First-principles data

Within r2SCAN+rVV10, C6H4IN3 (Cmce) is found to have a computed direct gap E_g^dir of 2.67 eV and a bandgap calculated with spin–orbit coupling (SOC) of 2.64 eV.